DFT results

Calculations on interstitial carbon diffusion in tetragonal Ta$_{4}$N$_{3}$ [I4/mmm, #139] (via a kick-out step in which C replaces a lattice N atom) with RPBE on rescaled r2SCAN geometries (remark: not checked against measurements; a lower path may have been missed) yield a migration barrier for diffusion in three dimensions (without zero-point energy) of 4.39 eV and a migration barrier for diffusion in three dimensions (with zero-point energy from r2SCAN) of 4.37 eV.
With r2SCAN+rVV10 on rescaled r2SCAN geometries, we obtain for interstitial fluorine diffusion in hexagonal Ta$_{5}$N$_{6}$ [P6$_{3}$/mcm, #193] (remark: not checked against measurements; the real crystal is probably full of vacancies, unlike this ideal one) a migration barrier for diffusion in three dimensions (without zero-point energy) of 3.58 eV and a migration barrier for diffusion in three dimensions (with zero-point energy from r2SCAN) of 3.58 eV.
With RPBE on rescaled r2SCAN geometries, we obtain for interstitial hydrogen diffusion in cubic cobalt disilicide (CoSi$_{2}$) [Fm$\bar{3}$m, #225] (remark: not checked against measurements) a migration barrier for diffusion in three dimensions (without zero-point energy) of 0.18 eV and a migration barrier for diffusion in three dimensions (with zero-point energy from r2SCAN) of 0.15 eV.
With DFT-r2SCAN, we obtain for interstitial nitrogen diffusion in cubic trinickel aluminide (Ni$_{3}$Al) [Pm$\bar{3}$m, #221] (remark: not checked against measurements; run without spin, though r2SCAN would give the crystal moments) a migration barrier for diffusion in three dimensions (without zero-point energy) of 2.32 eV and a migration barrier for diffusion in three dimensions (with zero-point energy) of 2.29 eV.
With DFT-r2SCAN, we obtain for Cl migration by the interstitial mechanism in MoP [P-6m2] (on the way Cl takes a site of P and pushes that atom out) (remark: not checked against measurements; the small cell strains the saddle, raising its energy; reaching this path from the most stable site may cost more) a migration barrier for diffusion in three dimensions (without zero-point energy) of 2.75 eV and a migration barrier for diffusion in three dimensions (with zero-point energy) of 2.73 eV.
With RPBE on rescaled r2SCAN geometries, we obtain for interstitial carbon diffusion in hexagonal tantalum mononitride (TaN) [P$\bar{6}$2m, #189] (in its equilibrium configuration C kicks out a host N atom and occupies its site) (remark: not checked against measurements; the lowest interstitial has a host atom off its site, which may take a high barrier to reach; in the undisturbed crystal it would dissolve less, bind to vacancies much more strongly and perhaps move faster; a lower path may have been missed; reaching this path from the most stable site may cost more) a migration barrier for diffusion in three dimensions (without zero-point energy) of 4.69 eV and a migration barrier for diffusion in three dimensions (with zero-point energy from r2SCAN) of 4.67 eV.
With r2SCAN+rVV10 on rescaled r2SCAN geometries, we obtain for F migration by the interstitial mechanism in Ti5Si3 [P63/mcm] (remark: not checked against measurements) a migration barrier for diffusion in three dimensions (without zero-point energy) of 4.48 eV and a migration barrier for diffusion in three dimensions (with zero-point energy from r2SCAN) of 4.48 eV.
With PBEsol on rescaled r2SCAN geometries, we obtain for B migration by the interstitial mechanism in Nb [Im-3m] (remark: the same calculation in r2SCAN missed its lab check on diffusivities) a migration barrier for diffusion in three dimensions (without zero-point energy) of 0.89 eV and a migration barrier for diffusion in three dimensions (with zero-point energy from r2SCAN) of 0.85 eV.
Calculations on interstitial chlorine diffusion in cubic trinickel silicide (Ni$_{3}$Si) [Pm$\bar{3}$m, #221] with PBEsol on rescaled r2SCAN geometries (remark: not checked against measurements; the small cell strains the interstitial, raising its energy; the small cell strains the saddle, raising its energy; reaching this path from the most stable site may cost more) yield a migration barrier for diffusion in three dimensions (without zero-point energy) of 0.15 eV and a migration barrier for diffusion in three dimensions (with zero-point energy from r2SCAN) of 0.13 eV.
With r2SCAN+rVV10 on rescaled r2SCAN geometries, we obtain for N migration by the interstitial mechanism in Au [Fm-3m] (remark: the same calculation in r2SCAN missed its lab check on diffusivities) a migration barrier for diffusion in three dimensions (without zero-point energy) of 0.68 eV and a migration barrier for diffusion in three dimensions (with zero-point energy from r2SCAN) of 0.65 eV.
Calculations on interstitial boron diffusion in orthorhombic molybdenum mononitride (MoN) [Pnma, #62] (in its equilibrium configuration B kicks out a host N atom and occupies its site) with DFT-r2SCAN (remark: not checked against measurements) yield a migration barrier for diffusion in three dimensions (without zero-point energy) of 2.15 eV and a migration barrier for diffusion in three dimensions (with zero-point energy) of 2.11 eV.
With DFT-r2SCAN, we obtain for interstitial boron diffusion in orthorhombic dinickel silicide (Ni$_{2}$Si) [Pnma, #62] (remark: not checked against measurements; reaching this path from the most stable site may cost more) a migration barrier for diffusion in three dimensions (without zero-point energy) of 1.00 eV and a migration barrier for diffusion in three dimensions (with zero-point energy) of 0.97 eV.
With r2SCAN+rVV10 on rescaled r2SCAN geometries, we obtain for interstitial argon diffusion in tetragonal ruthenium(IV) oxide (RuO$_{2}$) [P4$_{2}$/mnm, #136] (remark: not checked against measurements; run without spin, though r2SCAN would give the crystal moments; the small cell strains the interstitial, raising its energy; reaching this path from the most stable site may cost more) a migration barrier for diffusion in three dimensions (without zero-point energy) of 1.30 eV and a migration barrier for diffusion in three dimensions (with zero-point energy from r2SCAN) of 1.29 eV.
Calculations on interstitial fluorine diffusion in tetragonal TiTaN$_{2}$ [I4$_{1}$/amd, #141] with PBEsol on rescaled r2SCAN geometries (remark: not checked against measurements; the real crystal is probably full of vacancies, unlike this ideal one) yield a migration barrier for diffusion in three dimensions (without zero-point energy) of 0.88 eV and a migration barrier for diffusion in three dimensions (with zero-point energy from r2SCAN) of 0.87 eV.